DFT results

Calculations on Fe migration by the vacancy mechanism in NbSi2 [P6222] (on Nb's site, paired with a vacancy of Nb) with optB86b-vdW on r²SCAN geometries yield a magnetic moment of Fe in the lowest-energy state of 0 μB.

Calculations on vacancy-mediated Fe diffusion in TaB2 [P6/mmm] (Ta-site substitutional–vacancy pair, vacancy also on the Ta site) with optB86b-vdW on r²SCAN geometries yield a Fe magnetic moment at the saddle point of 0 μB.

Calculations on Fe migration by the interstitial mechanism in V2N [P-31m] with PBEsol on r²SCAN geometries yield a Fe magnetic moment at the saddle point of 0 μB.

With PBEsol on r²SCAN geometries, we obtain for vacancy-mediated Fe diffusion in Os [P63/mmc] (Os-site substitutional–vacancy pair, vacancy also on the Os site) a Fe magnetic moment at the saddle point of 0.92 μB.

Calculations on interstitial Fe diffusion in TaN [P-6m2] with PBEsol on r²SCAN geometries yield a Fe magnetic moment at the saddle point of 0.35 μB.